trigonal Zn5MgTe6 (#162)
functional: r²SCAN
density of states within about 0.4 eV of the Fermi level: 0.304 states/eV per atom